{"formula": "vitreous Ta2O5", "case": "reaction Ta-O + H2O → Ta-OH + H-O of one molecule with one Ta-O bond, one typical bond, r = 2.07 Å, θ(Ta–O–Ta) = 106°/106° to it, nearest neighbors of attacked Ta: 6 O, of leaving O: 3 Ta", "xc": "r²SCAN+rVV10", "remark": "a learned potential made the glass", "calculated E_g (Γ point, unreacted cell without the molecule) [eV]": 3.66, "calculated E_g (supercell, Γ, pre-reaction complex) [eV]": 3.68}
{"formula": "Si36F8O68 model of FSG (SiOF) containing 7 atom % F", "case": "reaction Si-F + H2 → Si-H + HF of one molecule with one Si-F bond, local geometry of one 1.59 Å bond selected for an energetically low transition state: target Si 1.59 Å from its F and 1.60, 1.60 and 1.62 Å from its three O, outgoing F linked to 1 Si", "xc": "PBE0-D3(BJ) on r²SCAN+rVV10 geometries", "remark": "the glass is a bond-switching model", "calculated E_g (Γ point, unreacted cell without the molecule) [eV]": 8.41, "calculated E_g (supercell, Γ, pre-reaction complex) [eV]": 8.46, "calculated supercell bandgap at the Γ point in the transition state [eV]": 8.45, "calculated band gap E_g of the simulation cell (Γ point, product) [eV]": 8.46}
{"formula": "vitreous SrTiO3", "case": "reaction Sr-O + H2O → Sr-OH + H-O of one molecule with one Sr-O bond, at one typical 2.59 Å bond of the attacked SrO7 unit, leaving-group O attached to 1 Ti and 3 Sr, its other bonds at 106°, 110° and 118° to this one", "xc": "PBE0-D3(BJ) on r²SCAN+rVV10 geometries", "remark": "a learned potential made the glass", "calculated E_g (Γ point, unreacted cell without the molecule) [eV]": 5.50, "calculated E_g (supercell, Γ, pre-reaction complex) [eV]": 5.47}
{"formula": "phosphorus-doped oxide (PSG) with 1 P per 8 Si (Si32P4O74 cell)", "case": "reaction P=O + HF → P(F)-OH of one molecule with one P=O bond, at one 1.46 Å bond picked as typical, with the attacked P bonded to 4 O, and the double bond's O to 1 P", "xc": "PBE0-D3(BJ) on r²SCAN+rVV10 geometries", "remark": "the glass is a bond-switching model", "calculated E_g (Γ point, unreacted cell without the molecule) [eV]": 7.85, "calculated E_g (supercell, Γ, pre-reaction complex) [eV]": 7.86, "calculated supercell bandgap at the Γ point in the transition state [eV]": 7.87, "calculated band gap E_g of the simulation cell (Γ point, product) [eV]": 7.84}
{"formula": "hydrogenated amorphous silicon carbonitride (a-SiCN:H, 21 at.% H, Si46N32C26H28 cell)", "case": "reaction Si-C + NH3 → Si-NH2 + H-C of one molecule with one Si-C bond, at one 1.92 Å bond picked for a low transition state, with the attacked Si bonded to 1 H, 1 N and 2 C, and the leaving C to 1 H and 3 Si at angles of 97°, 112° and 133° to the bond", "xc": "PBE0-D3(BJ) on r²SCAN+rVV10 geometries", "remark": "the glass is a bond-switching model; this glass's gap and easiest reactions may be those of defects", "calculated E_g (Γ point, unreacted cell without the molecule) [eV]": 4.64, "calculated E_g (supercell, Γ, pre-reaction complex) [eV]": 4.60, "calculated supercell bandgap at the Γ point in the transition state [eV]": 4.17, "calculated band gap E_g of the simulation cell (Γ point, product) [eV]": 4.44}
{"formula": "vitreous HfSiO4", "case": "reaction Si-O + H2O → Si-OH + H-O of one molecule with one Si-O bond, one reaction site chosen for a low transition state: 1.65 Å bond, attacked Si 4-fold coordinated by O, leaving O linked to 1 Si and 2 Hf, making angles of 102° and 127° with the bond", "xc": "PBE0-D3(BJ) on r²SCAN+rVV10 geometries", "remark": "a learned potential made the glass; the attacked bond doesn't fully break", "calculated band gap E_g of the simulation cell (Γ point, product) [eV]": 6.79}
{"formula": "vitreous Zn2SiO4", "case": "reaction Si-O + HF → Si-F + H-O of one molecule with one Si-O bond, one reaction site chosen for a low transition state: 1.64 Å bond, attacked Si 4-fold coordinated by O, leaving O linked to 1 Si and 2 Zn, making angles of 108° and 125° with the bond", "xc": "r²SCAN+rVV10", "remark": "a learned potential made the glass; the molecule is no longer intact at the start", "calculated E_g (supercell, Γ, pre-reaction complex) [eV]": 2.72}
{"formula": "Si28B6P4O75 glass (a borophosphosilicate with Si, B and P in the atomic proportions 14:3:2)", "case": "reaction P-O + HF → P-F + H-O of one molecule with one P-O bond, at one 1.57 Å bond picked for a low transition state and for a low product, with the attacked P bonded to 4 O, and the leaving O to 1 P and 1 Si at an angle of 151° to the bond", "xc": "PBE0-D3(BJ) on r²SCAN+rVV10 geometries", "remark": "the glass is a bond-switching model", "calculated E_g (Γ point, unreacted cell without the molecule) [eV]": 7.81, "calculated E_g (supercell, Γ, pre-reaction complex) [eV]": 7.76, "calculated band gap E_g of the simulation cell (Γ point, product) [eV]": 7.82}
{"formula": "amorphous Si40C44H60 (SiC:H, [H] = 42 at.%)", "case": "reaction Si-Si + HCl → Si-Cl + H-Si of one molecule with one Si-Si bond, at one 2.49 Å bond picked for a low product, with the attacked Si bonded to 1 H, 2 C and 1 Si, and the leaving Si to 3 C and 1 Si at angles of 98°, 107° and 135° to the bond", "xc": "PBE0-D3(BJ) on r²SCAN+rVV10 geometries", "remark": "the glass is a bond-switching model", "calculated E_g (Γ point, unreacted cell without the molecule) [eV]": 4.47, "calculated E_g (supercell, Γ, pre-reaction complex) [eV]": 4.46, "calculated band gap E_g of the simulation cell (Γ point, product) [eV]": 4.60}
{"formula": "vitreous Si3N4", "case": "reaction Si-N + HCl → Si-Cl + H-N of one molecule with one Si-N bond, attack on the Si of an SiN4 unit at one 1.65 Å bond chosen for a low saddle point, leaving N shared by 3 Si at 118° and 132° to that bond", "xc": "r²SCAN+rVV10", "remark": "a learned potential made the glass", "calculated E_g (Γ point, unreacted cell without the molecule) [eV]": 3.24}
{"formula": "a-SiN:H with 20 at.% H (Si44N62H26 model)", "case": "reaction Si-H + HBr → Si-Br + H2 of one molecule with one Si-H bond, one typical site, r(Si–H) = 1.47 Å, CN of attacked Si = 1 H + 3 N, CN of leaving H = 1 Si", "xc": "PBE0-D3(BJ) on r²SCAN+rVV10 geometries", "remark": "the glass is a bond-switching model; the highest of 2 saddles", "calculated supercell bandgap at the Γ point in the transition state [eV]": 4.34}
{"formula": "vitreous Y2Si2O7", "case": "reaction Y-O + HF → Y-F + H-O of one molecule with one Y-O bond, at one 2.26 Å bond picked for a low transition state and for a low product, with the attacked Y bonded to 8 O, and the leaving O to 1 Si and 2 Y at angles of 98° and 141° to the bond", "xc": "r²SCAN+rVV10", "remark": "a learned potential made the glass; the molecule falls apart with no barrier; the attacked bond doesn't fully break", "calculated band gap E_g of the simulation cell (Γ point, product) [eV]": 4.89}
{"formula": "OH-containing amorphous SiO2 (OH/Si molar ratio 1/6, cell composition Si36O75H6)", "case": "reaction Si-O + H2 → Si-H + H-O of one molecule with one Si-O bond, attack on Si bonded to 4 O, cleaving one typical 1.61 Å bond to O that bridges 2 Si at 157°", "xc": "PBE0-D3(BJ) on r²SCAN+rVV10 geometries", "remark": "the glass is a bond-switching model", "calculated E_g (Γ point, unreacted cell without the molecule) [eV]": 8.32, "calculated E_g (supercell, Γ, pre-reaction complex) [eV]": 8.23, "calculated supercell bandgap at the Γ point in the transition state [eV]": 7.43, "calculated band gap E_g of the simulation cell (Γ point, product) [eV]": 8.19}
{"formula": "vitreous Hf2Si2O5N2", "case": "reaction Hf-N + H2O → Hf-OH + H-N of one molecule with one Hf-N bond, at one 2.01 Å Hf–N bond selected for a low transition-state energy, attacked Hf coordinated by 3 O and 2 N, leaving N by 4 Hf at 96°, 103° and 151° to that bond", "xc": "r²SCAN+rVV10", "remark": "a learned potential made the glass; the attacked bond doesn't fully break", "calculated supercell bandgap at the Γ point in the transition state [eV]": 3.08, "calculated band gap E_g of the simulation cell (Γ point, product) [eV]": 3.16}
{"formula": "vitreous HfAl2O5", "case": "reaction Hf-O + HF → Hf-F + H-O of one molecule with one Hf-O bond, at one 2.07 Å bond picked for a low product, with the attacked Hf bonded to 7 O, and the leaving O to 2 Al and 1 Hf at angles of 103° and 104° to the bond", "xc": "PBE0-D3(BJ) on r²SCAN+rVV10 geometries", "remark": "a learned potential made the glass; the molecule splits at another bond first; the attacked bond doesn't fully break", "calculated band gap E_g of the simulation cell (Γ point, product) [eV]": 6.43}
{"formula": "amorphous organosilicate dielectric (SiCOH) containing one -CH3 group per silicon atom (simulated as Si22C22O33H66)", "case": "reaction Si-O + HF → Si-F + H-O of one molecule with one Si-O bond, one bond chosen for a low TS, 1.64 Å long, coordination 2 O + 2 C at the attacked Si and 2 Si at the leaving O, angle at that O 137°", "xc": "PBE0-D3(BJ) on r²SCAN+rVV10 geometries", "remark": "the glass is a bond-switching model", "calculated E_g (Γ point, unreacted cell without the molecule) [eV]": 7.65, "calculated E_g (supercell, Γ, pre-reaction complex) [eV]": 7.92, "calculated band gap E_g of the simulation cell (Γ point, product) [eV]": 7.92}
{"formula": "vitreous ZrSiO4", "case": "reaction Zr-O + H2O → Zr-OH + H-O of one molecule with one Zr-O bond, breaking one 2.02 Å bond picked to give a low-energy product, where the target Zr has 6 bonds to O and the outgoing O has 3 to Zr, the breaking one meeting the others at 92° and 159°", "xc": "PBE0-D3(BJ) on r²SCAN+rVV10 geometries", "remark": "a learned potential made the glass; the attacked bond doesn't fully break; a higher saddle may lie on the way", "calculated supercell bandgap at the Γ point in the transition state [eV]": 6.17}
{"formula": "H-free amorphous silicon oxycarbide with 9 at.% C (Si42C10O64 model)", "case": "reaction Si-C + NH3 → Si-NH2 + H-C of one molecule with one Si-C bond, Si–C 1.89 Å, one bond taken as typical, target Si linked to 2 O and 2 C, outgoing C linked to 4 Si at 84°/103°/112° to the bond", "xc": "PBE0-D3(BJ) on r²SCAN+rVV10 geometries", "remark": "the glass is a bond-switching model", "calculated E_g (Γ point, unreacted cell without the molecule) [eV]": 6.84, "calculated E_g (supercell, Γ, pre-reaction complex) [eV]": 6.84, "calculated supercell bandgap at the Γ point in the transition state [eV]": 5.34, "calculated band gap E_g of the simulation cell (Γ point, product) [eV]": 6.67}
{"formula": "hydrogenated amorphous silicon carbonitride (a-SiCN:H, 39 at.% H, Si36N22C28H54 cell)", "case": "reaction Si-H + CH3OH → Si-OCH3 + H2 of one molecule with one Si-H bond, attack at Si with 1 H, 1 N and 2 C nearest neighbors, breaking a typical 1.5 Å bond to H, itself attached to 1 Si", "xc": "PBE0-D3(BJ) on r²SCAN+rVV10 geometries", "remark": "the glass is a bond-switching model", "calculated E_g (Γ point, unreacted cell without the molecule) [eV]": 5.49, "calculated E_g (supercell, Γ, pre-reaction complex) [eV]": 5.57, "calculated supercell bandgap at the Γ point in the transition state [eV]": 5.50, "calculated band gap E_g of the simulation cell (Γ point, product) [eV]": 5.52}
{"formula": "vitreous LaAlO3", "case": "reaction La-O + H2O → La-OH + H-O of one molecule with one La-O bond, site: one bond selected for low TS energy, length: 2.5 Å, attacked La neighbours: 6 O, leaving O neighbours: 1 Al + 3 La, angles to the bond at O: 91°, 111°, 141°", "xc": "PBE0-D3(BJ) on r²SCAN+rVV10 geometries", "remark": "a learned potential made the glass", "calculated E_g (Γ point, unreacted cell without the molecule) [eV]": 6.00, "calculated E_g (supercell, Γ, pre-reaction complex) [eV]": 6.17}
{"formula": "H-containing amorphous SiOCN (11 at.% H, simulated as Si40O40N18C10H14)", "case": "reaction Si-O + NH3 → Si-NH2 + H-O of one molecule with one Si-O bond, site selected as typical, Si–O distance 1.62 Å, first shell of 3 O and 1 N for the attacked Si and 2 Si for the leaving O, Si–O–Si = 120°", "xc": "r²SCAN+rVV10", "remark": "the glass is a bond-switching model; the attacked bond doesn't fully break", "calculated supercell bandgap at the Γ point in the transition state [eV]": 4.41, "calculated band gap E_g of the simulation cell (Γ point, product) [eV]": 4.62}
{"formula": "porous low-k organosilicate glass (SiCOH) with two methyl groups per three Si atoms (simulated as Si27C18O45H54)", "case": "reaction Si-O + HCl → Si-Cl + H-O of one molecule with one Si-O bond, attack on Si bonded to 4 O, cleaving one typical 1.61 Å bond to O that bridges 2 Si at 149°", "xc": "PBE0-D3(BJ) on r²SCAN+rVV10 geometries", "remark": "the glass is a bond-switching model", "calculated E_g (Γ point, unreacted cell without the molecule) [eV]": 7.77, "calculated E_g (supercell, Γ, pre-reaction complex) [eV]": 7.74, "calculated supercell bandgap at the Γ point in the transition state [eV]": 7.18, "calculated band gap E_g of the simulation cell (Γ point, product) [eV]": 7.55}
{"formula": "vitreous AlN", "case": "reaction Al-N + HBr → Al-Br + H-N of one molecule with one Al-N bond, at one 2.06 Å bond picked as typical, with the attacked Al bonded to 4 N, and the leaving N to 5 Al at angles of 90°, 96°, 110° and 154° to the bond", "xc": "PBE0-D3(BJ) on r²SCAN+rVV10 geometries", "remark": "a learned potential made the glass; the molecule falls apart with no barrier; the attacked bond doesn't fully break", "calculated band gap E_g of the simulation cell (Γ point, product) [eV]": 3.90}
{"formula": "organosilicate glass (SiCOH) with 25% of its bridges as Si-CH2-Si (Si32C16O48H32 model)", "case": "reaction Si-O + HBr → Si-Br + H-O of one molecule with one Si-O bond, attack on Si bonded to 4 O, cleaving one typical 1.62 Å bond to O that bridges 2 Si at 136°", "xc": "PBE0-D3(BJ) on r²SCAN+rVV10 geometries", "remark": "the glass is a bond-switching model; the attacked bond doesn't fully break", "calculated supercell bandgap at the Γ point in the transition state [eV]": 6.37, "calculated band gap E_g of the simulation cell (Γ point, product) [eV]": 6.75}
{"formula": "vitreous Si2N2O", "case": "reaction Si-N + HBr → Si-Br + H-N of one molecule with one Si-N bond, for a single 1.73 Å bond selected for its low transition-state energy, attacked Si coordinated by 1 O and 3 N, leaving N by 3 Si at 93° and 156° to that bond", "xc": "PBE0-D3(BJ) on r²SCAN+rVV10 geometries", "remark": "a learned potential made the glass; the attacked bond doesn't fully break", "calculated band gap E_g of the simulation cell (Γ point, product) [eV]": 5.06}
{"formula": "vitreous GeO2", "case": "reaction Ge-O + HF → Ge-F + H-O of one molecule with one Ge-O bond, at one Ge–O–Ge linkage of 114°, 1.77 Å breaking bond selected for a low-energy final state, target Ge bonded to 4 O, leaving O to 2 Ge", "xc": "PBE0-D3(BJ) on r²SCAN+rVV10 geometries", "remark": "a learned potential made the glass", "calculated E_g (Γ point, unreacted cell without the molecule) [eV]": 5.71, "calculated E_g (supercell, Γ, pre-reaction complex) [eV]": 5.28, "calculated supercell bandgap at the Γ point in the transition state [eV]": 5.67, "calculated band gap E_g of the simulation cell (Γ point, product) [eV]": 5.40}
{"formula": "vitreous Na2Si2O5", "case": "reaction Si-O + H2O → Si-OH + H-O of one molecule with one Si-O bond, at one 1.57 Å bond chosen for a low-energy saddle point, where the Si under attack has 4 O neighbours and the leaving O has 1 Si and 3 Na, its other bonds lying at 119°, 119° and 120° to this one", "xc": "r²SCAN+rVV10", "remark": "a learned potential made the glass; the attacked bond doesn't fully break", "calculated supercell bandgap at the Γ point in the transition state [eV]": 3.96, "calculated band gap E_g of the simulation cell (Γ point, product) [eV]": 4.05}
{"formula": "amorphous La2O3", "case": "reaction La-O + HF → La-F + H-O of one molecule with one La-O bond, at one 2.48 Å bond picked as typical, with the attacked La bonded to 7 O, and the leaving O to 4 La at angles of 93°, 98° and 103° to the bond", "xc": "PBE0-D3(BJ) on r²SCAN+rVV10 geometries", "remark": "a learned potential made the glass", "calculated E_g (Γ point, unreacted cell without the molecule) [eV]": 5.51}
{"formula": "vitreous InGaZnO4", "case": "reaction Zn-O + HF → Zn-F + H-O of one molecule with one Zn-O bond, site: one bond selected for low TS energy, length: 2.05 Å, attacked Zn neighbours: 4 O, leaving O neighbours: 2 Ga + 2 Zn, angles to the bond at O: 99°, 113°, 126°", "xc": "PBE0-D3(BJ) on r²SCAN+rVV10 geometries", "remark": "a learned potential made the glass", "calculated E_g (Γ point, unreacted cell without the molecule) [eV]": 3.34}
{"formula": "amorphous MgSiO3", "case": "reaction Si-O + H2O → Si-OH + H-O of one molecule with one Si-O bond, at one 1.6 Å bond picked for a low transition state, with the attacked Si bonded to 4 O, and the leaving O to 1 Si and 3 Mg at angles of 116°, 118° and 139° to the bond", "xc": "r²SCAN+rVV10", "remark": "a learned potential made the glass", "calculated E_g (Γ point, unreacted cell without the molecule) [eV]": 3.88, "calculated E_g (supercell, Γ, pre-reaction complex) [eV]": 4.31}
{"formula": "amorphous Al2SiO5", "case": "reaction Al-O + HF → Al-F + H-O of one molecule with one Al-O bond, at one 1.72 Å bond picked for a low transition state, with the attacked Al bonded to 4 O, and the leaving O to 1 Si and 1 Al at an angle of 156° to the bond", "xc": "r²SCAN+rVV10", "remark": "a learned potential made the glass", "calculated E_g (Γ point, unreacted cell without the molecule) [eV]": 4.51}
{"formula": "vitreous Zr2Al2O7", "case": "reaction Al-O + HF → Al-F + H-O of one molecule with one Al-O bond, one reaction site chosen for a low transition state: 1.84 Å bond, attacked Al 5-fold coordinated by O, leaving O linked to 2 Al and 1 Zr, making angles of 99° and 106° with the bond", "xc": "PBE0-D3(BJ) on r²SCAN+rVV10 geometries", "remark": "a learned potential made the glass; the molecule falls apart with no barrier; the attacked bond doesn't fully break", "calculated band gap E_g of the simulation cell (Γ point, product) [eV]": 6.35}